Simulation summary

1. CsNaMg2Sb2 in P4mm, Sn substituting for Sb (site 2 of 2), 1 in 8: HISS calculated E_gap (HOMO-LUMO) 0.000 eV, max. atomic spin moment m_s 0.285 μ_B
2. SrAl2Te4 in I422, neutral Al vacancy, 28-atom cell: CAM-B3LYP calculated E_gap (HOMO-LUMO) 2.223 eV, net μ_spin per cell 1 μ_B, max. atomic spin moment m_s 0.318 μ_B
3. Hg4SSe2Te in I-42m, neutral Se-on-S antisite, 32-atom cell: EV93 calculated E_gap (HOMO-LUMO) 0.000 eV
4. F2ORe, V_F^0 defect (site 2 of 2) in a sheet, calculated in a cell of 32 atoms: PBEsol (remark: doubtful: a missing or small moment may come from starting with too little spin, or none) calculated E_gap (HOMO-LUMO) 0.000 eV